Formula; System; Theory; Remark; Result
model native oxide of Mo: a-MoO₃, 4.1 OH nm⁻²; "HfCl4 adsorbed on a full inhibitor layer of pyridine (bound by pyridine → C5H4N* + H*; 2.0 per nm²), less one molecule per cell,, 1.46 nm² cell"; transition-state theory on HSE06-D3(BJ)//r²SCAN+rVV10; "not checked against measurements; a better pose may have been missed; one patch of a glass that a learned potential made; with estimated vibrations"; "Arrhenius E_des for intact molecular desorption at 250 °C 1.68 eV; log10 k_des (k_des in s⁻¹) for desorption of the intact molecule at 150 °C -1.7; log10 k_des (k_des in s⁻¹) for desorption of the intact molecule at 250 °C 2.1; log10 k_des (k_des in s⁻¹) for desorption of the intact molecule at 350 °C 4.7"
OH/H-terminated Si(100)-(2×1) (one of each per dimer, all OH on the same side of the dimer row); "reaction O-H* + HfCl4 → O-HfCl3* + HCl at a full inhibitor layer of (dimethylamino)trimethylsilane (bound by SiMe3(NMe2) + H* → SiC3H9* + C2H7N; 3.4 per nm²), less one molecule per cell,, 1.18 nm² cell"; ωB97M-V//r²SCAN+rVV10; not checked against measurements; reaction energy from the separated reactants to the separated products -0.61 eV
H/O/TiN(111) with a full O layer on the next-layer N sites and an H:O ratio of 1:3, H sitting on O; WCl5 adsorbed, 0.93 nm² cell; r²SCAN+rVV10; "crowded by its periodic images; includes a surface proton's move; the adsorbed molecule is an ion"; "nearest-neighbor distance from the molecule's Cl to surface H 1.94 angstrom; maximum W-Cl bond strain in the molecule on adsorption 4 %; net charge of the adsorbed molecule by Bader charge analysis -0.59 e"
amorphous SiO2 with 4.1 OH per nm²; "(cyclopentadienyl)tris(dimethylamido)hafnium adsorbed on a full inhibitor layer of octylphosphonic acid (bound by OctPO3H2 + OH* → PC8H18O3* + H2O; 4.1 per nm²), less one molecule per cell,, 1.45 nm² cell"; HSE06-D3(BJ)//r²SCAN+rVV10; "not checked against measurements; one patch of a glass that a learned potential made; the reference layer relaxed to a lower form; the slab has a lower form"; molecular adsorption energy (negative if bound) -0.80 eV
clean Ru(0001); "dimethylbis(methylcyclopentadienyl)hafnium adsorbed on a full inhibitor layer of aniline (bound by aniline → C6H6N* + ½ H2; 1.9 per nm²), 1.57 nm² cell"; transition-state theory on optB88-vdW//r²SCAN+rVV10; "not checked against measurements; with estimated vibrations"; "Arrhenius E_des for intact molecular desorption at 250 °C 1.01 eV; log10 k_des (k_des in s⁻¹) for desorption of the intact molecule at 150 °C 6.4; log10 k_des (k_des in s⁻¹) for desorption of the intact molecule at 250 °C 8.7; log10 k_des (k_des in s⁻¹) for desorption of the intact molecule at 350 °C 10.2"
unpassivated a-HfO₂ slab without adsorbates; reaction HfCp(NMe2)3 → Hf(C5H5)(NMe2)2* + NMe2* (HfCp(NMe2)3 = (cyclopentadienyl)tris(dimethylamido)hafnium), 1.19 nm² cell, gas at 10 Pa; transition-state theory on HSE06-D3(BJ)//r²SCAN+rVV10; "r2SCAN+rVV10 missed its lab check on sticking probabilities; one patch of a glass that a learned potential made"; "log10(k_−1/s⁻¹) for the reverse step at 250 °C -0.8; log10 of the reaction probability per surface collision at 250 °C 0.0"
clean Mo(110); "reaction [O]* + Mo(cht)(CO)3 → [O]Mo(cht)(CO)2* + CO (Mo(cht)(CO)3 = tricarbonyl(cycloheptatriene)molybdenum) at a full inhibitor layer of acetic acid (bound by AcOH → C2H3O* + O* + ½ H2; 3.9 per nm²), 1.54 nm² cell"; r²SCAN+rVV10; not checked against measurements; reaction energy from the separated reactants to the separated products 0.95 eV
clean W(110); "reaction MoCl5 → MoCl4* + Cl* at a full inhibitor layer of phenylphosphonic acid (bound by PhPO3H2 → PC6H6O3* + ½ H2; 2.0 per nm²), 1.48 nm² cell"; optB88-vdW//r²SCAN+rVV10; "not checked against measurements; from a constrained structure, not a true saddle; the adsorbed precursor is ionized, so this holds only at about one per cell"; transition-state energy relative to the adsorbed state 2.93 eV
amorphous InGaZnO4 with 6.9 OH per nm²; "bis(ethylcyclopentadienyl)ruthenium adsorbed on a full inhibitor layer of aniline (bound by aniline + OH* → C6H6N* + H2O; 4.3 per nm²), less one molecule per cell,, 1.16 nm² cell"; transition-state theory on r²SCAN+rVV10; "not checked against measurements; crowded by its periodic images; one patch of a glass that a learned potential made; the slab has a lower form; with estimated vibrations"; "Arrhenius E_des for intact molecular desorption at 250 °C 0.75 eV; log10 of the desorption prefactor of the molecularly adsorbed species in s⁻¹ at 250 °C 18.2; log10 k_des (k_des in s⁻¹) for desorption of the intact molecule at 150 °C 9.2; log10 k_des (k_des in s⁻¹) for desorption of the intact molecule at 250 °C 11.0; log10 k_des (k_des in s⁻¹) for desorption of the intact molecule at 350 °C 12.1"
clean Cu(100); "reaction Ru(tmm)(CO)3 → C7H5O3Ru* + H* (by C-H scission; Ru(tmm)(CO)3 = tricarbonyl(trimethylenemethane)ruthenium), 1.01 nm² cell, gas at 10 Pa"; transition-state theory on r²SCAN+rVV10; "this method missed its lab check on sticking probabilities; assumes that the H is carried off; the adsorbed molecule has a nearly broken bond"; "log10 of the net rate per site in s⁻¹ at 150 °C, ignoring competing reactions -5.7; log10 of the net rate per site in s⁻¹ at 250 °C, ignoring competing reactions -2.2; log10 of the net rate per site in s⁻¹ at 350 °C, ignoring competing reactions 0.2; log10 of the net rate per site in s⁻¹ at 450 °C, ignoring competing reactions 1.9"
bare Pnma-NiSi(010) (b < a, c); "reaction Hf(NMe2)4 → Hf(NMe2)3* + NMe2* (with further changes of bonds; Hf(NMe2)4 = tetrakis(dimethylamido)hafnium), 1.13 nm² cell"; rev-vdW-DF2//r²SCAN+rVV10; "r2SCAN+rVV10 missed its lab check on barriers; a lower path may exist; crowded by its periodic images; other bonds change too; the slab has a lower form"; "transition-state energy relative to the adsorbed state 1.01 eV; saddle-point energy relative to the isolated reactants -2.03 eV"
β-Si3N4(0001) with 6.0 Si-H and 6.0 NH per nm²; tetrakis(dimethylamido)hafnium adsorbed, 1.50 nm² cell, gas at 10 Pa; transition-state theory on rev-vdW-DF2//r²SCAN+rVV10; not checked against measurements; log10 of the equilibrium fractional coverage of the molecular (non-dissociated) precursor state at 250 °C, ignoring its reactions -11.5
wurtzite-type CoO(0001) surface with a bridging OH coverage of 5.7 nm⁻² (model of the native oxide of Co); reaction O-H* + Ru(PhEt)(Et-chd) → O-Ru(PhEt)(Et-chd·H)* (Ru(PhEt)(Et-chd) = (1-ethyl-1,4-cyclohexadiene)(ethylbenzene)ruthenium), 1.40 nm² cell; r²SCAN+rVV10; crowded by its periodic images; "dTS(H–C) of the bond formed in the reaction 1.13 angstrom; dTS(Ru–O) of the bond formed in the reaction 3.04 angstrom; O–H separation at the saddle point for the bond that breaks 1.90 angstrom; lower limit on the imaginary-mode wavenumber at the TS 216 cm⁻¹"
bare C54-TiSi2(001); "reaction Hf(NMe2)4 → C8H23HfN4* + H* (by C-H scission; Hf(NMe2)4 = tetrakis(dimethylamido)hafnium) at a full inhibitor layer of bis(dimethylamino)dimethylsilane (bound by SiMe2(NMe2)2 → SiC4H12N* + C2H6N*; 1.3 per nm²), 1.57 nm² cell, gas at 10 Pa"; transition-state theory on rev-vdW-DF2//r²SCAN+rVV10; "not checked against measurements; a product has no bond to the surface, and might desorb; the slab has a lower form; with estimated vibrations"; log10(k_−1/s⁻¹) for the reverse step at 250 °C 12.5
clean Rh(111); reaction RuO4 → RuO3* + O*, 0.99 nm² cell; RPBE//r²SCAN+rVV10; "r2SCAN+rVV10 missed its lab check on barriers; a higher saddle may lie on the way; a lower path may exist; its electronic state is in doubt; r2SCAN+rVV10's magnetism here may be an artefact"; saddle-point energy relative to the isolated reactants -0.97 eV
amorphous WO3 with 4.1 OH per nm² (a model of tungsten's native oxide); "reaction O-[C5H13O2Si]* + MoCl5 → O-MoCl4* + [C5H13O2Si]Cl at a full inhibitor layer of trimethoxy(propyl)silane (bound by Si(nPr)(OMe)3 + H* → SiC5H13O2* + CH4O; 2.0 per nm²), less one molecule per cell,, 1.46 nm² cell"; optB88-vdW//r²SCAN+rVV10; "not checked against measurements; an unconfirmed saddle; one patch of a glass that a learned potential made"; "saddle-point energy relative to the isolated reactants 0.36 eV; transition-state energy relative to the adsorbed state 1.47 eV"
θ-TaN(0001) terminated by a full layer of NH at the next N sites; reaction N-H* + MoO2Cl2 → N-MoOCl2(OH)*, 0.89 nm² cell; r²SCAN+rVV10; "not checked against measurements; a structure isn't fully relaxed; its electronic state is in doubt"; reaction energy from the separated reactants to the adsorbed products, with the surface annealed -1.59 eV
amorphous Al₂O₃ with 7.2 OH per 100 Å² of surface; "reaction O-[C3H9Si]* + InCp → O-In* + [C3H9Si]C5H5 (InCp = (cyclopentadienyl)indium) at a full inhibitor layer of (dimethylamino)trimethylsilane (bound by SiMe3(NMe2) + H* → SiC3H9* + C2H7N; 2.7 per nm²), less one molecule per cell,, 1.11 nm² cell"; r²SCAN+rVV10; "one patch of a glass that a learned potential made; the slab has a lower form"; "TS bond length of the reacting Si–C pair 2.00 angstrom; TS bond length of the reacting In–O pair 2.12 angstrom; TS bond length of the reacting Si–O pair 2.16 angstrom; reacting indium–carbon distance at the transition state, shortest of 5 2.90 angstrom; longest of the 5 reacting In–C distances at the transition state 3.47 angstrom"
hydroxylated wurtzite ZnO(0001), with 5.6 bridging OH per nm²; "reaction O-[C3H9Si]* + Ru(EtCp)2 → O-Ru(EtCp)* + [C3H9Si]EtCp (Ru(EtCp)2 = bis(ethylcyclopentadienyl)ruthenium) at a full inhibitor layer of (dimethylamino)trimethylsilane (bound by SiMe3(NMe2) + H* → SiC3H9* + C2H7N; 2.8 per nm²), 1.44 nm² cell, gas at 10 Pa"; transition-state theory on HSE06-D3(BJ)//r²SCAN+rVV10; "not checked against measurements; from a constrained structure, not a true saddle; the polar slab has an unscreened field; with estimated vibrations"; log10 of the surface reaction rate constant relative to the adsorbed state, k in s⁻¹, T = 250 °C -47.4
4H-SiC(0001), with one OH on each top Si atom; (cyclopentadienyl)tris(dimethylamido)hafnium adsorbed, 0.98 nm² cell; r²SCAN+rVV10; on the hexagonally stacked one of this polytype's two terraces; "adsorption-induced change in cell dipole moment, positive with the positive end outward 0.02 e Å; zero-point energy (ZPE) contribution to the adsorption energy 0.04 eV; ΔS_ads^harm at 250 °C, 1 bar -216 J/(mol K)"
H-covered Si₀.₅Ge₀.₅(100)-(2×1) in which both atoms of every dimer carry one H each; reaction Ge-H* + MoO2Cl2 → Ge-(MoO2Cl2·H)*, 1.22 nm² cell; r²SCAN+rVV10; "not checked against measurements; one random arrangement of the alloy"; ΔEr for forming the adsorbed products from the non-interacting reactants -0.15 eV
clean Ta(110); bis(ethylcyclopentadienyl)ruthenium adsorbed, 1.23 nm² cell; rev-vdW-DF2//r²SCAN+rVV10; "this method missed its lab check on desorption; the adsorbed molecule has a nearly broken bond"; molecular adsorption energy (negative if bound) -3.91 eV
disordered RuO2 layer on Ru(0001), with 3.8 OH per nm² (a model of ruthenium's native oxide); "reaction [C6H6N]* + MoCl5 → Cl* + [C6H6N]MoCl4 at a full inhibitor layer of aniline (bound by aniline + OH* → C6H6N* + H2O; 3.8 per nm²), 1.57 nm² cell"; optB88-vdW//r²SCAN+rVV10; "not checked against measurements; a structure isn't fully relaxed; from a constrained structure, not a true saddle; its electronic state is in doubt; one patch of a glass that a learned potential made; the adsorbed precursor is ionized, so this holds only at about one per cell"; transition-state energy relative to the adsorbed state 1.17 eV